First-principles data

Calculations on radium lanthanum niobium oxide (Ra₂LaNbO₆) (C2/m, monoclinic) with r2SCAN shifted to the HSE06 gap yield an onset of direct absorption at 1 per μm of 4.71 eV, a calculated onset above band gap of 0.24 eV, an onset of direct absorption at 10 per μm of 5.34 eV, a direct absorption at 589 nm of 0.00 per μm and an efficiency of an ideal solar cell 0.5 μm thick by direct absorption of 0.0 %.
With r2SCAN+rVV10, we obtain for Na₃ScSb₂Se₆ (C2/m, monoclinic) a mean Bader charge (Na) of 0.85 e, a mean Bader charge (Sc) of 1.81 e, a mean Bader charge (Sb) of 1.09 e and a mean Bader charge (Se) of -1.09 e.
With GW (G0W0 from r2SCAN), we obtain for ScSiTe₃ (P3̄1m, trigonal) a calculated least direct gap of 2.02 eV, a quasiparticle weight at valence top of 0.77, a quasiparticle weight at conduction bottom of 0.74, a calculated band gap with spin-orbit coupling of 1.37 eV and a calculated least direct gap with spin-orbit coupling of 1.86 eV.
Calculations on Ni3GeAs (Pmmn) with r²SCAN yield an electrons per atom (filled shells, As 4s) of 1.7, a band centre from the Fermi level (filled shells, As 4s) of -12.14 eV, an electrons per atom (filled shells, As 4p) of 3.7 and a band centre from the Fermi level (filled shells, As 4p) of -4.76 eV.
Calculations on In₃Te₂Se₂ (C2/m, monoclinic) with r2SCAN+rVV10 yield a reflectance (450 nm) of 42 %, a reflectance (550 nm) of 32 %, a reflectance (633 nm) of 33 % and a reflectance (650 nm) of 33 %.
With r²SCAN, we obtain for Mg3CrN4 (Pmn21) a hole mass (along a) of 1.5 m_e, a hole mass (along c) of 1.9 m_e and a hole mass (along b) of 2.1 m_e.
With r²SCAN, we obtain for the Hf-Pd-Bi compound Hf₃Pd₁₂Bi (P4/mmm, tetragonal) a resistivity times mean free path along worst axis of 144 ×10⁻¹⁶ Ω m².
With r2SCAN+rVV10, we obtain for Tl2Cr2TeSe6 (C2/m) a nearest neighbours (Cr–Se) of 2.56 Å, a nearest neighbours (Te–Se) of 2.76 Å and a nearest neighbours (Tl–Se) of 3.21 Å.
With r²SCAN, we obtain for the Hf-Pt-Au compound HfPtAu (P4/nmm, tetragonal) a shear modulus of 72.1 GPa, a Young's modulus of 192 GPa, a Poisson ratio of 0.33, a density of 17.8 g/cm³, a hydrostatic bulk modulus of 187 GPa and a universal anisotropy index of 1.1.
Calculations on lithium plutonium bromide (Li₂PuBr₆) (P3̄1m, trigonal) with r2SCAN+rVV10 yield a magnetisation of 0.18 T.
With r²SCAN, we obtain for the Sc-Ni-Sn compound Sc₃NiSn₂ (Pnma, orthorhombic) a net spin moment (with spin-orbit coupling) of 0.67 μB per formula unit.
With r²SCAN, we obtain for hexagonal PtPb a colour CIELAB (L*) of 83, a colour CIELAB (a*) of 1, a colour CIELAB (b*) of 6 and a colour CIELAB (C*) of 6.
With r²SCAN, we obtain for silver magnesium tin selenide (AgMgSn₂Se₄) (P2/m, monoclinic) an electrons per atom (filled shells, Ag 4d) of 9.8, a band centre from the Fermi level (filled shells, Ag 4d) of -4.06 eV, an electrons per atom (filled shells, Sn 5s) of 1.8, a band centre from the Fermi level (filled shells, Sn 5s) of -6.26 eV, an electrons per atom (filled shells, Sn 5p) of 1.7 and an electrons per atom (filled shells, Se 4p) of 4.8.
With r2SCAN+rVV10, we obtain for potassium ytterbium iodide (K₂YbI₄) (I4/mmm, tetragonal) a volume of 45.6 Å³/atom.
Calculations on Y5ZnS4 (I4/m) with r²SCAN yield a colour CIELAB (L*) of 73, a colour CIELAB (a*) of 2, a colour CIELAB (b*) of 12 and a colour CIELAB (C*) of 12.
With r²SCAN, we obtain for calcium titanium rhodium silicide (Ca₂TiRh₅Si₂) (P4/mbm, tetragonal) an energy of formation of -0.82 eV/atom.
With r²SCAN, we obtain for europium neptunium nitride (EuNpN₃) (Imma, orthorhombic) a unscreened plasma energy of free electrons of 1.42 eV, a least unscreened plasma energy over polarisations of 1.23 eV, a lowest plasmon of 13.01 eV, a sunlight absorbed by an opaque piece of 67 %, a daylight through a 10 nm film of 41 % and a width of hyperbolic range of 0.00 eV.
With r²SCAN, we obtain for NbNiZn (Pmma) a plasma frequency of 4.17 eV, a rms Fermi velocity of 4.61 ×10⁵ m/s, a resistivity times mean free path of 14.2 ×10⁻¹⁶ Ω m², a lowest plasma frequency of 1.81 eV, a highest plasma frequency of 6.20 eV and a resistivity times mean free path along best axis of 7.02 ×10⁻¹⁶ Ω m².
Calculations on the Mg-Ni-Sn compound Mg₄Ni₅Sn₆ (R3m, rhombohedral) with r²SCAN yield an interband ε2 (0.5 eV) of 66, an interband ε2 (0.75 eV) of 23, an interband ε2 (1 eV) of 12, an interband ε2 (1.25 eV) of 7.6, an interband ε2 (1.5 eV) of 7.9 and an interband ε2 (2 eV) of 13.
With r²SCAN, we obtain for Ti4AgGaC2 (P63/mmc) an absorption of a small sphere in water (400 to 700 nm) of 15 μm²/μm³ and an absorption of a small sphere in water (700 to 1350 nm) of 6.7 μm²/μm³.
With r²SCAN, we obtain for Zr4InC2Se (P-6m2) an electrons per atom (filled shells, Zr 4d) of 2.9, a band centre from the Fermi level (filled shells, Zr 4d) of -2.85 eV, an electrons per atom (filled shells, In 5s) of 1.2, a band centre from the Fermi level (filled shells, In 5s) of -5.18 eV, an electrons per atom (filled shells, In 5p) of 2.2 and a band centre from the Fermi level (filled shells, In 5p) of -2.11 eV.
With r²SCAN, we obtain for lanthanum manganese carbide (La₂MnC₄) (Ibam, orthorhombic) a resistivity times mean free path along worst axis of 47.8 ×10⁻¹⁶ Ω m².
Calculations on the La-Zn-In compound La₂Zn₅In (Cmcm, orthorhombic) with r²SCAN yield a volume of 21.7 Å³/atom.
With r2SCAN+rVV10, we obtain for Cs2TlI4 (I4/mmm) a volume of 50.1 Å³/atom.
With r2SCAN+rVV10, we obtain for C₄H₅BrN₂S (Pca2₁, orthorhombic) an electron mass (along b) of 14 m_e and an electron mass (along c) of 24 m_e.
Calculations on the Tm-Au compound TmAu₃ (Pmmn, orthorhombic) with r²SCAN yield a states at the Fermi level per eV per atom of its element (Tm 5d) of 0.54 and a states at the Fermi level per eV per atom of its element (Au 5d) of 0.057.
With r²SCAN, we obtain for Ce2VWN6 (P21/c) an absorption of a small sphere in water (400 to 700 nm) of 14 μm²/μm³ and an absorption of a small sphere in water (700 to 1350 nm) of 4.4 μm²/μm³.
Calculations on the Sc-Ru-Pt compound Sc₄RuPt₂ (R3̄m, rhombohedral) with r²SCAN yield a bulk modulus of 122 GPa.
With r²SCAN, we obtain for the Pd-Cu-Au compound Pd₂CuAu (R3̄m, rhombohedral) an electrons per atom (filled shells, Pd 4d) of 9.4, a band centre from the Fermi level (filled shells, Pd 4d) of -2.37 eV, an electrons per atom (filled shells, Cu 3d) of 9.8, a band centre from the Fermi level (filled shells, Cu 3d) of -2.05 eV, an electrons per atom (filled shells, Au 5d) of 9.7 and a band centre from the Fermi level (filled shells, Au 5d) of -4.18 eV.
Calculations on yttrium iridium zinc boride (Y₂Ir₅ZnB₂) (P4/mbm, tetragonal) with r²SCAN yield a bulk modulus of 209 GPa.
With r²SCAN, we obtain for Ca2Mg2Zn (Cmc21) a mean Bader basin volume (Ca) of 17.7 Å³, a mean Bader basin volume (Mg) of 25.0 Å³ and a mean Bader basin volume (Zn) of 49.0 Å³.
With r2SCAN+rVV10 shifted to the HSE06 gap, we obtain for strontium lanthanum gold telluride (SrLaAuTe₃) (Pnma, orthorhombic) a refractive index at long wavelengths of 2.97, an electronic permittivity of 8.85, a refractive index at 589 nm of 3.56, a birefringence at long wavelengths of 0.026, a birefringence at 589 nm of 0.067 and an onset of direct absorption at 1 per μm of 1.76 eV.